Computed values

According to BEEF-vdW, Pd4AuCuSn4 [Pm] has a near-Fermi-level density of states (DOS, window half-width ≈ 0.2 eV) of 0.368 states/eV per atom.